Simulation summary

| Formula | Space group | Theory | ΔH_f [eV per atom] | observed |
|---|---|---|---|---|
| Cs2RbRhCl6 | Fm-3m | r2SCAN+rVV10 | -1.81 | - |
| K3ReCl2F6 | C2/m | DFT-r2SCAN | -2.47 | - |
| CoPd3In2Se6 | P-3m1 | DFT-r2SCAN | -0.44 | - |
| PtIr5S8 | F-43m | DFT-r2SCAN | -0.38 | - |
| LaTiAs | P4/nmm | DFT-r2SCAN | -1.08 | - |
| Gd2WO6 | P2/c | DFT-r2SCAN | -3.25 | Gd2WO6 (C2/c): formation enthalpy = -2824 kJ/mol, or -3.252 eV/atom |
| AgTi4(PO4)6 | P-1 | DFT-r2SCAN | -2.61 | - |
| MnRh2Zn | P4/mmm | DFT-r2SCAN | -0.46 | - |
| Ti5Co6Al | Immm | DFT-r2SCAN | -0.47 | - |
| NaNpI4 | C2/m | r2SCAN+rVV10 | -1.40 | - |
| ordered Cs2.5Na0.5As | P63/mmc | r2SCAN+rVV10 | -0.45 | - |
| K3HPo | Pm-3m | r2SCAN+rVV10 | -0.81 | - |